At the r2SCAN+rVV10//rev-vdW-DF2 level, AlClI* on Al/Cu-terminated θ-CuAl$_2$(101) (remark: the same calculation in rev-vdW-DF2 missed its lab check) shows a formation energy (against Al(s), HCl(g), HI(g) and H2(g)) of -3.25 eV.
At the rev-vdW-DF2 on r2SCAN+rVV10 geometries level, atomic argon (one atom) on freestanding 1L 1H-WSe$_2$ with one vacancy in the top Se sublayer (remark: r2SCAN+rVV10 missed its lab check on the few such cases measured; bonds of the sheet break open; new bonds form within the sheet; an electronic state is unsure; partly strain, at r2SCAN+rVV10's lattice constant) shows a barrier from its well within the opening to the highest point of its way through of 5.91 eV.
At the optB88-vdW//rev-vdW-DF2 level, the bond-breaking step BH$_3$* → BH$_2$* + H* on chlorine-precovered iridium (111), 7.8 Cl nm⁻² (surface cell area 1.03 nm²) (remark: the same calculation in rev-vdW-DF2 missed its lab check on clean surfaces' barriers; the search may have missed a lower arrangement of the layer; any barrier to entering the layer is left out; the saddle is mainly another motion than the bond's breaking; further bonds break past the saddle) shows an energy of the transition state relative to the gas-phase reactant of -1.53 eV.
At the HSE06 level, F on O's site next to interstitial H in cubic Y2O3 [Ia-3] (charge -1, spin 1/2, about C1 symmetry, nucleus: Y with 6 O at 2.24 to 2.38 Å, 3.66 Å from the atom with the most spin) (remark: hardly checked against measurements for such a metal; the orbital term is left out, and may be large; the isotropic part lacks core polarization) shows a principal ⁸⁹Y hyperfine value (smallest in size) of -20.2 MHz, a principal ⁸⁹Y hyperfine value (middle in size) of -21.2 MHz and a principal ⁸⁹Y hyperfine value (largest in size) of -29.9 MHz.